Na<sub>5</sub>P<sub>3</sub>Si (P2<sub>1</sub>/c) by r²SCAN -> hole mass (at 7° from the normal to the ab plane) 1.2 m_e, hole mass (along b) 3.5 m_e, hole mass (at 7° from a) 4.3 m_e
Sb4Se3S3 (P21/m) by r2SCAN+rVV10 -> band centre from the valence band top (filled shells, S 3p) -2.72 eV
AuCs<sub>2</sub>F<sub>8</sub>I (Immm) by r²SCAN -> electron density of states mass 35 m_e, effective density of conduction states at 300 K 5.3e+21 per cm³, distance to the next conduction band 1.86 eV, hole mass 12 m_e, hole density of states mass 12 m_e, effective density of valence states at 300 K 9.9e+20 per cm³
Fe7Si (I4/mmm) by r²SCAN -> bulk modulus 173 GPa
CoGaIr<sub>2</sub> (Fm-3m) by r2SCAN+SOC -> spin magnetisation 0.57 T
NpRb<sub>2</sub>Te<sub>4</sub>Y (P2/m) by r2SCAN+rVV10 -> mean Bader basin volume (Rb) 29.8 Å³, mean Bader basin volume (Y) 16.9 Å³, mean Bader basin volume (Np) 24.0 Å³, mean Bader basin volume (Te) 50.5 Å³
ScRh3 (P63/mmc) by r²SCAN -> field gradient Vzz (Sc) -0.25 ×10²¹ V/m², field gradient's asymmetry (Sc) 0.00, quadrupole coupling size (Sc) 1.35 MHz, highest NQR line (Sc) 0.288 MHz, field gradient Vzz (Rh) -2.82 ×10²¹ V/m², field gradient's asymmetry (Rh) 0.11
K<sub>2</sub>O<sub>9</sub>Si<sub>3</sub>Zr (P6<sub>3</sub>/m) by r²SCAN -> electron mass (in the ab plane) 0.55 m_e, electron mass (along c) 0.58 m_e
Ag<sub>3</sub>Al<sub>5</sub>Ca<sub>2</sub> (Ibam) by r²SCAN -> permittivity at 633 nm (ε1) -7.8, permittivity at 633 nm (ε2) 12
Rh12Si5 (I4/m) by r²SCAN -> formation energy -0.60 eV/atom
CaNi2Sn (P63/mmc) by r²SCAN -> plasma frequency 5.16 eV, rms Fermi velocity 6.03 ×10⁵ m/s, resistivity times mean free path 11.5 ×10⁻¹⁶ Ω m², lowest plasma frequency 2.98 eV, highest plasma frequency 5.96 eV, resistivity times mean free path along best axis 8.84 ×10⁻¹⁶ Ω m²
CrNiSi (Pnma) by r²SCAN -> nearest neighbours (Ni–Si) 2.25 Å, nearest neighbours (Cr–Si) 2.54 Å